Formula & Symmetry & Functional & Calculated band gap [eV] \\
\hline
trigonal In$_{2}$GaAlN$_{4}$ & P3m1, no. 156 & GW (G₀W₀@PBE) & 0.88 \\